SevenNet-0 (machine-learned potential) gives Ag2ZnSnTe4 in Fmm2 an energy relative to the I-4 ordering of 2.725 meV atom⁻¹.